| formula | space group | theory | remark | log moment slope with log volume | hydrostatic bulk modulus [GPa] |
|---|---|---|---|---|---|
| NiMnVS4 | #74 | r2SCAN | - | 1.14 | 80.5 |
| Sc5As2 | #15 | r2SCAN | - | -6.73 | 64.3 |
| Sc6GaTe2 | P-62m | r2SCAN | - | 2.26 | 73.2 |
| TiIr | #221 | r2SCAN | - | 1.71 | 230 |
| Ba8AuO2 | C2/m | r²SCAN+rVV10 | - | -0.68 | 9.8 |
| LaMnIrSi2 | #119 | r2SCAN | - | 0.77 | 128 |
| LaMn2Si3 | Cmcm | r2SCAN | - | 1.84 | 104 |
| TaNb2VSe8 | #160 | r²SCAN+rVV10 | - | 0.71 | 35.3 |
| Ba3Ca4Mg | #123 | r2SCAN | - | -0.07 | 13.3 |
| Y3PdN | #63 | r2SCAN | - | 0.70 | 92.6 |
| MgV6O15 | Cm | r²SCAN+U | - | 0.00 | 61.9 |
| La3FeSn3 | C2/m | r2SCAN | - | 0.12 | 60.2 |
| Fe5Sn | P-3m1 | r2SCAN | - | 0.65 | 142 |
| Y2CoNi | #11 | r2SCAN | - | 1.85 | 70.2 |
| Sc3MgIn4 | #139 | r2SCAN | - | 0.57 | 67.6 |
| HoFe2Ge2 | I4/mmm | r2SCAN | 4f moments left out | 0.56 | 118 |